First-principles data

niobium(IV) carbide (NbC) (Fm-3m), N bound to the Nb vacancy, N with 5 Nb in its coordination shell, host C pushed out of the lattice sites by PBEsol on rescaled r2SCAN geometries (remark: not checked against measurements) => binding energy of interstitial N to the vacancy (positive if they attract, without zero-point energy) 4.16 eV, binding energy of interstitial N to the vacancy (positive if they attract, with zero-point energy from r2SCAN) 4.16 eV